Simulation summary

Calculations on ordered ZnSe0.5Te0.5 in Pmn21 with PBEsol yield a hole effective mass (harmonic mean over directions) of 0.207 m₀, a polycrystalline shear modulus in the Voigt-Reuss-Hill approximation of 25.42 GPa and a polycrystalline Young's modulus (Hill) of 66.31 GPa.

With PBEsol, we obtain for the ordered MgS0.5Se0.5(110) surface in P4/mmm (10.6 Å slab) a valence band maximum below the vacuum level of 5.52 eV.

Calculations on AlB2-type VB2 with SCAN yield a near-Fermi-level density of states (DOS, window half-width ≈ 0.4 eV) of 0.370 states/eV per atom.

With PBEsol, we obtain for the (001) surface of TiSe (titanium selenide) in Pnma (6.2 Å slab) a near-Fermi-level density of states (DOS, window half-width ≈ 0.2 eV) of 0.963 states/eV per atom.

With PET-MAD-S 1.6 (machine-learned potential), we obtain for the point defect V_N (q = 0) (next to 1 Al and 3 Ga) in GaAlNAs in P3m1 (32-atom supercell, referenced to the pure elements) a formation energy E_f of 3.05 eV.

Calculations on SrPbHfTiO6 in I-4 with LDA yield a calculated VBM–CBM gap of 2.45 eV.

Calculations on the point defect Br_Se (next to 1 Cd and 3 Mg) in ordered Mg0.5Cd0.5Se in P63mc (6.25% Br-doped) with PBE yield a calculated widest gap in the density of states around EF of 1.117 eV and a calculated E_gap (HOMO-LUMO) of 0.000 eV.

Calculations on HfTaN2 (hafnium tantalum nitride) in P-6m2 with PBEsol yield a near-Fermi-level density of states (DOS, window half-width ≈ 0.2 eV) of 0.321 states/eV per atom and a mean magnitude of the group velocity on the Fermi surface of 4.974 10⁵ m/s.

Calculations on ordered Hf0.6Zr0.4STe in P3m1 with TPSS (remark: doubtful) yield a near-Fermi-level density of states (DOS, window half-width ≈ 0.4 eV) of 0.214 states/eV per atom.

Calculations on a neutral Si vacancy in Ge2SiN4 in I-42d (28-atom cell) with r2SCAN yield a total magnetization of the cell of 4 μ_B.

Calculations on MnCoP (manganese cobalt phosphide) in P-62m with PBE yield a max. atomic spin moment ms of 2.649 μ_B.

With r2SCAN, we obtain for an isolated sheet of MgP2SnS6 a valence band maximum below the vacuum level of 5.88 eV.

With PBE+rVV10L, we obtain for the point defect V_Y (q = 0) in YSc2InN4 (yttrium scandium indium nitride) in R3m (32-atom supercell, referenced to the pure elements) (remark: doubtful: it includes the strain energy of another functional's geometry) a formation energy E_f of 8.22 eV.

With HSE06@PBE, we obtain for the Cd3SeS2(100) surface in Imm2 (4.2 Å slab) a calculated VBM–CBM gap of 2.92 eV.

Calculations on ordered Mg0.5Cd0.5Sn0.5Ge0.5O3 in R3 with r2SCAN0 yield a calculated VBM–CBM gap of 4.87 eV.

With MACE-MPA-0 (machine-learned potential), we obtain for the (100) surface of WMo3C4 in Imm2 (5.8 Å film) a surface energy per unit area of 3.28 J/m^2.

With PBE, we obtain for the Cs2HF(11-20) surface in R-3m (4.4 Å slab) a valence band maximum below the vacuum level of 3.12 eV.

With PBEsol, we obtain for the point defect Sn_Ga (site 3 of 3) in Sc2InGa3N6 (scandium indium gallium nitride) in Pm (on 1 of 6 sublattice sites) a substitution energy of 1.27 eV.

Calculations on SnPbGe2Se2S2 in Pm with LDA yield a calculated VBM–CBM gap of 0.73 eV.

Calculations on ordered HfGe0.5Si1.5N4 in Cm with PBE yield a Ge–neighbour distance averaged over the 4 closest atoms of 1.999 Å and a Hf–neighbour distance averaged over the 4 closest atoms of 2.101 Å.

With PBE, we obtain for the (110) surface of ZrSnS4 (zirconium tin sulfide) in Imma (10.2 Å slab) a valence band maximum below the vacuum level of 6.19 eV.

With PBE, we obtain for the (010) surface of Ti2NbN3 (titanium niobium nitride) in Immm (6.5 Å slab) a surface energy per unit area of 1.25 J/m^2.

Calculations on ScGaInAlO6 in Cm with PBEsol yield a formation energy of -2.57 eV/atom.

Calculations on the point defect Si_As in ordered Cu2Sb0.5As0.5 in P4mm (on 1 of 4 sublattice sites) with PBEsol yield a substitution energy of 0.11 eV.